Simulation summary

| Crystal | Symmetry | System | Method | Remark | Result |
|---|---|---|---|---|---|
| YRhH6 | R-3m, no. 166 | - | TASK | - | hole eff. mass (directional harmonic avg.) 0.280 m_e |
| MgAl2O4 spinel | Fd-3m | - | SCAN | - | hole eff. mass (directional harmonic avg.) 2.687 m_e |
| CsRbMnF5 | Pmmm, no. 47 | - | DFT (r2SCAN) | doubtful | hole eff. mass (directional harmonic avg.) 1.614 m_e |
| Cd2Zn3Se5 | I-4m2 | +3.6% biaxial strain in the (001) plane | DFT (r2SCAN) | - | hole eff. mass (directional harmonic avg.) 0.283 m_e; strain-induced change in total energy 11.71 meV/atom; half-trace of the in-plane stress tensor (compression negative) 2.016 GPa |
| SnZnSe2 | P63mc | - | MVS | - | hole eff. mass (directional harmonic avg.) 0.399 m_e |
| Ba2SiS4 | Ama2, no. 40 | - | DFT (PBEsol) | - | hole eff. mass (directional harmonic avg.) 1.253 m_e |
| KCO2H | Cmcm, no. 63 | - | optPBE-vdW | doubtful | hole eff. mass (directional harmonic avg.) 3.046 m_e |
| PbCd4Se5 | I-4, no. 82 | - | DFT (PBEsol) | doubtful | hole eff. mass (directional harmonic avg.) 0.890 m_e |
| Li2AlH5 | P4/mmm, no. 123 | - | PBEsol+SOC | - | hole eff. mass (directional harmonic avg.) 0.791 m_e |
| orthorhombic perovskite MgTiO3 | Pnma, no. 62 | - | DFT (r2SCAN) | - | hole eff. mass (directional harmonic avg.) 0.748 m_e; median ħω of optical transitions 6.104 eV |
| ordered Ga0.625Al0.375N | Amm2, no. 38 | - | DFT (r2SCAN) | - | hole eff. mass (directional harmonic avg.) 0.573 m_e |
| ordered Hg0.4Cd0.6Te | R3m, no. 160 | - | DFT (r2SCAN) | doubtful: the gap is so narrow that the bands may be inverted | hole eff. mass (directional harmonic avg.) 0.077 m_e |
| PbZrO3 | R-3c, no. 167 | - | TASK | - | hole eff. mass (directional harmonic avg.) 0.817 m_e; median ħω of optical transitions 7.727 eV |
| C6Al2Cl10N2S4 | P-1, no. 2 | P = 4.5 GPa | rVV10 | doubtful | hole eff. mass (directional harmonic avg.) 3.928 m_e |
| C7H4I2O | P2_1, no. 4 | - | vdW-DF3-opt1 | - | hole eff. mass (directional harmonic avg.) 0.964 m_e |
| B-Ta2O5 | - | uniaxial [100] strain of -4.5% | LAK | doubtful | hole eff. mass (directional harmonic avg.) 4.035 m_e |
| rock-salt NaF | Fm-3m | - | TASK | doubtful | hole eff. mass (directional harmonic avg.) 5.178 m_e |
| ScAl3N4 | R3m | -2.25% biaxial strain in the (11-20) plane | AK13 | doubtful | hole eff. mass (directional harmonic avg.) 3.483 m_e |
| NaLuTe2 | P6_3/mmc, no. 194 | - | DFT (r2SCAN) | - | hole eff. mass (directional harmonic avg.) 0.339 m_e; polycrystalline shear modulus in the Voigt-Reuss-Hill approximation 15.07 GPa; Young's modulus (Voigt–Reuss–Hill average) 39.30 GPa; elastic tensor component C11 69.76 GPa; elastic tensor component C12 19.00 GPa |
| C4H6N4O3S2 | P-1, no. 2 | P = 3 GPa | HISS | doubtful | hole eff. mass (directional harmonic avg.) 5.920 m_e |
| Be2Mg3Se2Te3 | R3m, no. 160 | (0001)-plane biaxial strain: +2% | DFT (r2SCAN) | - | hole eff. mass (directional harmonic avg.) 0.511 m_e; strain-induced change in total energy 5.616 meV/atom; half-trace of the in-plane stress tensor (compression negative) 1.662 GPa |
| Cs2Ag3I2Br3 | C2/m | - | DFT (LDA) | doubtful | hole eff. mass (directional harmonic avg.) 1.180 m_e |
| MgCu2SiS4 | Pmn21 | +1% biaxial strain in the (001) plane, other dimensions held | DFT (PBEsol) | - | hole eff. mass (directional harmonic avg.) 0.746 m_e; strain-induced change in total energy 1.911 meV/atom; half-trace of the in-plane stress tensor (compression negative) 1.799 GPa |
| C4H12Si | Pnma, no. 62 | - | rVV10 | - | hole eff. mass (directional harmonic avg.) 2.084 m_e |